DFT results

crystal	symmetry	case	method	remark	substitution energy [eV]
rhombohedral MoSc2CaO6	R3	N substituting for O (NO) (4-fold site), 1/24 substitution	r2SCAN+rVV10	doubtful: it includes the strain energy of another functional's geometry	2.66
orthorhombic Nb2Ba2O7	Cmc2_1	Zr substituting for Nb (ZrNb) (6-fold site), 1/8 substitution	r²SCAN	-	1.06